When rock-salt SnAs in Fm-3m (+2% uniaxial strain along [001], other dimensions held) is calculated with SevenNet-0 (machine-learned potential), the energy difference ΔE with respect to the unstrained lattice is 3.755 meV per atom and the uniaxial stress (+ tensile, − compressive) is 2.366 GPa.

When rhombohedral NaInO2 in R-3m, no. 166 (-1.5% axial strain in the [0001] direction) is calculated with SevenNet-0 (machine-learned potential), the energy difference ΔE with respect to the unstrained lattice is 1.181 meV per atom and the uniaxial stress (+ tensile, − compressive) is -1.950 GPa.

We ran Tersoff (force field) on wurtzite SiC (ε_biax = +3% in the (10-10) plane) and found that its energy difference ΔE with respect to the unstrained lattice is 29.91 meV per atom and its average in-plane normal stress (+ tensile, − compressive) is 14.69 GPa.

We ran CHGNet 0.3.0 (machine-learned potential) on B3 BeTe (+2% axial strain in the [111] direction) and found that its energy difference ΔE with respect to the unstrained lattice is 2.177 meV per atom and its uniaxial stress (+ tensile, − compressive) is 1.492 GPa.

We ran PET-OMAD-S (machine-learned potential) on InAlN2 in R3m (-1.6% biaxial strain in the (0001) plane) and found that its energy difference ΔE with respect to the unstrained lattice is 6.785 meV per atom and its average in-plane normal stress (+ tensile, − compressive) is -5.423 GPa.

We ran PET-OMAD-S (machine-learned potential) on tetragonal AlBP2 in P-4m2, no. 115 (-1% axial strain in the [100] direction) and found that its energy difference ΔE with respect to the unstrained lattice is 0.899 meV per atom and its uniaxial stress (+ tensile, − compressive) is -1.805 GPa.

We ran PET-MAD-S 1.6 (machine-learned potential) on cubic CdF2 (uniaxially strained by -3% along [001], zero transverse strain) and found that its energy difference ΔE with respect to the unstrained lattice is 7.320 meV per atom and its uniaxial stress (+ tensile, − compressive) is -6.185 GPa.

We ran EAM (force field) on D022 TiAl3 (+0.8% axial strain in the [001] direction) (remark: doubtful: it relaxed to a cell whose proportions differ from the given one's by over 8%) and found that its energy difference ΔE with respect to the unstrained lattice is 0.269 meV per atom and its uniaxial stress (+ tensile, − compressive) is 0.650 GPa.

We ran PET-OMAD-S (machine-learned potential) on fluorite-type PtGa2 in Fm-3m (-1% biaxial strain in the (110) plane) and found that its energy difference ΔE with respect to the unstrained lattice is 1.597 meV per atom and its average in-plane normal stress (+ tensile, − compressive) is -1.498 GPa.

When rock-salt PbSe in Fm-3m (-1% biaxial strain in the (111) plane) is calculated with GFN1-xTB (tight binding), the energy difference ΔE with respect to the unstrained lattice is 1.395 meV per atom and the average in-plane normal stress (+ tensile, − compressive) is -0.858 GPa.

We ran LDA on SnSi5 in I-4m2 (+3% biaxial strain in the (001) plane) and found that its energy difference ΔE with respect to the unstrained lattice is 16.46 meV per atom and its average in-plane normal stress (+ tensile, − compressive) is 3.850 GPa.

When BN in P-6m2 (-4.5% biaxial strain in the (0001) plane) is calculated with rev-vdW-DF2, the energy difference ΔE with respect to the unstrained lattice is 137.4 meV per atom and the average in-plane normal stress (+ tensile, − compressive) is -60.93 GPa.

We ran PBE+D4 on tetragonal ordered Ga0.25Al0.75N in P-4m2, no. 115 (+3% axial strain in the [001] direction) and found that its energy difference ΔE with respect to the unstrained lattice is 5.330 meV per atom and its uniaxial stress (+ tensile, − compressive) is 5.645 GPa.

We ran GGA-PBEsol on tetragonal Li2CN2 in I4/mmm, no. 139 (+1.8% [100]/[001] shear strain) and found that its energy difference ΔE with respect to the unstrained lattice is 0.061 meV per atom and its τ_shear is 0.113 GPa.

We ran PET-OMAD-S (machine-learned potential) on InAlPAs in Pmm2 (-1.5% biaxial strain in the (001) plane) and found that its energy difference ΔE with respect to the unstrained lattice is 3.146 meV per atom and its average in-plane normal stress (+ tensile, − compressive) is -1.414 GPa.

We ran CHGNet 0.3.0+D3(BJ) (machine-learned potential) on zinc-blende GaAs (ε_biax = +4.5% in the (001) plane) and found that its energy difference ΔE with respect to the unstrained lattice is 5.609 meV per atom and its average in-plane normal stress (+ tensile, − compressive) is 0.992 GPa.

When 2H-SnS2 in P-3m1, no. 164 (ε_biax = +1% in the (0001) plane) is calculated with SevenNet-l3i5+D3(BJ) (machine-learned potential), the energy difference ΔE with respect to the unstrained lattice is 1.972 meV per atom and the average in-plane normal stress (+ tensile, − compressive) is 1.370 GPa.

We ran vdW-DF-cx on zinc-blende CdSe in F-43m, no. 216 ((001) biaxial strain, ε∥ = +2.4%, ε⊥ = 0) and found that its energy difference ΔE with respect to the unstrained lattice is 11.01 meV per atom and its average in-plane normal stress (+ tensile, − compressive) is 2.380 GPa.

We ran Stillinger-Weber (force field) on zinc-blende ZnS (ε_biax = +1% in the (001) plane) and found that its energy difference ΔE with respect to the unstrained lattice is 1.008 meV per atom and its average in-plane normal stress (+ tensile, − compressive) is 0.810 GPa.

When trigonal ordered Ga0.5Al0.5As in P3m1, no. 156 (+1.2% axial strain in the [0001] direction) is calculated with PET-OMAD-S (machine-learned potential), the energy difference ΔE with respect to the unstrained lattice is 1.347 meV per atom and the uniaxial stress (+ tensile, − compressive) is 1.554 GPa.

When cubic BAs in F-43m, no. 216 ((110) biaxial strain, ε∥ = +2.4%, ε⊥ = 0) is calculated with r²SCAN, the energy difference ΔE with respect to the unstrained lattice is 17.14 meV per atom and the average in-plane normal stress (+ tensile, − compressive) is 8.268 GPa.

When zinc-blende BP in F-43m, no. 216 (-2% axial strain in the [111] direction) is calculated with GFN1-xTB (tight binding), the energy difference ΔE with respect to the unstrained lattice is 5.518 meV per atom and the uniaxial stress (+ tensile, − compressive) is -7.473 GPa.

When beta-CoAl (ε_biax = -1.5% in the (001) plane) is calculated with EAM (force field), the energy difference ΔE with respect to the unstrained lattice is -0.295 meV per atom and the average in-plane normal stress (+ tensile, − compressive) is 1.877 GPa.

We ran PET-OMat-S+D3(BJ) (machine-learned potential) on β-Li3Sb (uniaxially strained by +1.6% along [110], zero transverse strain) and found that its energy difference ΔE with respect to the unstrained lattice is 1.232 meV per atom and its uniaxial stress (+ tensile, − compressive) is 1.487 GPa.

We ran PET-OMat-S (machine-learned potential) on Si2CSn in Fmm2 (-1% uniaxial strain along [001]) and found that its energy difference ΔE with respect to the unstrained lattice is 0.933 meV per atom and its uniaxial stress (+ tensile, − compressive) is -1.534 GPa.

We ran SevenNet-0 (machine-learned potential) on B11 TiCu (ε_biax = -2.4% in the (110) plane) and found that its energy difference ΔE with respect to the unstrained lattice is 13.88 meV per atom and its average in-plane normal stress (+ tensile, − compressive) is -6.714 GPa.

We ran GGA-PBE on KTaO3 in Pm-3m (+2% biaxial strain in the (001) plane) and found that its energy difference ΔE with respect to the unstrained lattice is 13.93 meV per atom and its average in-plane normal stress (+ tensile, − compressive) is 8.336 GPa.

We ran PBEsol+D3(BJ) on zinc-blende AlP in F-43m, no. 216 (ε_biax = -1.2% in the (001) plane) and found that its energy difference ΔE with respect to the unstrained lattice is 2.369 meV per atom and its average in-plane normal stress (+ tensile, − compressive) is -1.567 GPa.

We ran LDA on hexagonal graphite (C) (-4.5% axial strain in the [11-20] direction) and found that its energy difference ΔE with respect to the unstrained lattice is 61.09 meV per atom and its uniaxial stress (+ tensile, − compressive) is -52.28 GPa.

We ran PET-OMAD-S (machine-learned potential) on WC-type NbN in P-6m2, no. 187 (ε_biax = +1% in the (11-20) plane) and found that its energy difference ΔE with respect to the unstrained lattice is 4.356 meV per atom and its average in-plane normal stress (+ tensile, − compressive) is 6.356 GPa.

We ran PBE+D3(BJ) on rhombohedral GeC in R-3m, no. 166 ((0001) biaxial strain, ε∥ = +2.4%, ε⊥ = 0) and found that its energy difference ΔE with respect to the unstrained lattice is 18.23 meV per atom and its average in-plane normal stress (+ tensile, − compressive) is 9.225 GPa.

When tetragonal NaAlSi in P4/nmm, no. 129 (ε_biax = -2% in the (001) plane) is calculated with GGA-PBEsol, the energy difference ΔE with respect to the unstrained lattice is 6.122 meV per atom and the average in-plane normal stress (+ tensile, − compressive) is -2.412 GPa.